DFT results

- the gas-phase dissociative ionization e⁻ + Ni(EtCp) → Ni + EtCp⁺ + 2 e⁻: r2SCAN-D4//ωB97X-D3(BJ) (remark: not checked against measurements; an electronic state is unsure; a ground state's spin is unsure) thermochemical threshold energy at 0 K 10.40 eV
- aqueous-phase reaction between HF and B(NH2)2(NHB(OH)2) producing B(NH2)3 and BF(OH)2, 1 M undissociated species in pure water, implicit solvent only: DLPNO-CCSD(T)/CBS//B3LYP-D4 plus ωB97M-V/SMD solvation (remark: ωB97M-V favors borates' fluorination far too much, to judge by measurements; the continuum hydrates HF too weakly) Gibbs energy of reaction at 25 °C -47.4 kJ/mol
- orthorhombic Hf2CuGe4 (Cmcm), relaxed using the r2SCAN functional, c the shortest axis and b the longest: PBEsol + Boltzmann transport with a constant mean free path (remark: not checked against measurements) transverse orbital magnetoresistance Δρ/ρ (averaged over three axes, with field times mean free path at 100 T nm) 4.2 %, transverse orbital magnetoresistance Δρ/ρ (averaged over three axes, with field times mean free path at 1000 T nm) 90 %, longitudinal orbital magnetoresistance Δρ/ρ (averaged over three axes, with field times mean free path at 100 T nm) 2.1 %, longitudinal orbital magnetoresistance Δρ/ρ (averaged over three axes, with field times mean free path at 1000 T nm) 26 %
- zinc-blende InP (F-43m), Se on P's site: r2SCAN+rVV10 with HSE06 band edges (remark: this method missed its lab check) highest stable charge 1 e, lowest stable charge 0.00 e
- splitting of adsorbed CH3OH into adsorbed CH2OH and one hydrogen adatom on the silicon-terminated (10-11) plane of hexagonal MoSi2: harmonic transition-state theory on optB88-vdW//rev-vdW-DF2 (remark: the same calculation in rev-vdW-DF2 missed its lab check on barriers; the surface itself rearranges) log10 of the backward rate constant in s⁻¹ (300 °C, per site at unit coverages) -1.4
- three-step thermal ALD of Ir on the Ir(111) surface with sequential IrCl(CO)3, CH3CH2I and H2 exposures, doses: 10 Pa for 2 s then 100 Pa for 10 s then 100 Pa for 10 s, with 5 s purges: a mean-field microkinetic model on optB88-vdW//rev-vdW-DF2 (worse than guessing on published processes) (remark: this model missed its lab check; the model has no sink for the precursor's carbon, so any that stays limits growth; self-limited growth, with solid C favoured) net Ir growth per cycle (100 °C) 0.74 atoms/nm²
- amorphous SiO2 with an OH coverage of 4.1 nm⁻², etch step (*O)2Si(OH)2 + HF(g) → (*O)2SiF(OH) + H2O(g) (HF replacing OH, with a neighbouring group of the surface as the proton's relay), Si site with initial Si–O bond lengths of 1.60, 1.63, 1.64 and 1.64 Å, cell area 1.45 nm²: ωB97M-V//r2SCAN+rVV10 with a CCSD(T) cluster correction (remark: not checked against measurements; a better way to the gas may need less; one patch of a glass that a learned potential made; one site of one small amorphous model; the surface is metastable, as it has a lower form) desorption energy of the gaseous product 0.24 eV
- amorphous Al2O3 with 7.2 OH per nm², MoCl5 adsorbed on a full inhibitor layer of acetic acid (bound by AcOH + OH* → C2H3O2* + H2O; 5.4 per nm²), less one molecule per cell,, 1.11 nm² cell: transition-state theory on HSE06-D3(BJ)//r2SCAN+rVV10 (remark: not checked against measurements; one patch of a glass that a learned potential made; the reference layer relaxed to a lower form; the slab has a lower form; with estimated vibrations) Arrhenius activation energy of molecular desorption (400 °C) 1.23 eV, log10 of the rate constant of molecular desorption in s⁻¹ (250 °C) 7.6, log10 of the rate constant of molecular desorption in s⁻¹ (400 °C) 10.2, log10 of the rate constant of molecular desorption in s⁻¹ (550 °C) 11.9
- diffusion of the Co self-interstitial along the coincidence interface of B20 CoSi(001) with TiN(001), 4:9 coincidence cell, rotation angle 0°, TiN strained by -2.4% and -2.4%: RPBE (remark: the same calculation in r2SCAN missed its lab check; an idealized interface; not relaxed in its magnetic state; the interface was relaxed in a higher electronic state) segregation energy from the same defect in bulk CoSi (negative if bound) -4.22 eV
- the gas-phase dissociative electron attachment e⁻ + SnMe3(SiH3) → SnMe3⁻ + SiH3: r2SCAN-D4//ωB97X-D3(BJ) (remark: not checked against measurements) thermochemical threshold energy at 0 K 1.15 eV
- amorphous phase of In-Ga-Zn-O with 2:1:1 cation stoichiometry, O atom (bonded to 1 In, 1 Ga and 1 Zn; 2.97 Å from the defect) at an O vacancy holding one H (charge -1; as H on metal; the missing O was bonded to 1 In and 2 Ga; nearest metals Ga at 1.8 Å, In at 2.1 Å, Ga at 2.7 Å, In at 3.2 Å and Zn at 3.3 Å): LAK on r2SCAN geometries (remark: such values missed their lab check; a learned potential made the glass; it may ionize in a larger cell; metals trap two of the electrons, and in HSE06 such forms are almost never as stable as charge +1; includes a lasting rearrangement of the glass) quadrupole coupling C_Q of ¹⁷O 4.97 MHz
- borophosphosilicate glass with three B and two P to 14 Si (modelled as Si28B6P4O75), reaction Si-O + NH3 → Si-NH2 + H-O of one molecule with one Si-O bond, at one 1.65 Å bond picked for a low product, with the attacked Si bonded to 4 O, and the leaving O to 1 P and 1 Si at an angle of 137° to the bond: transition-state theory on r2SCAN+rVV10 (remark: not checked against measurements; the glass is a bond-switching model; rough, as the saddle's unstable mode wasn't resolved; no tunnelling or back reaction) log10 of the prefactor in s⁻¹ (including the zero-point term, 900 °C) 12.9